First-principles data

A neutral lithium vacancy (V_Li) (next to 4 Ga and 4 Li) in cubic Li-Rh-Ga compound Li₂RhGa (F4̄3m) (calculated in a cell of 32 atoms) was studied in rSCAN, where its average DOS within approximately ±0.4 eV of the Fermi level equals 0.317 states/eV per atom.

Am2AsP (P4/mmm) was studied in HSE06, where its average DOS within approximately ±0.4 eV of the Fermi level equals 0.565 states/eV per atom, its spin polarization near the Fermi level equals 91.61 % and its maximum atom-resolved spin moment equals 6.014 μ_B.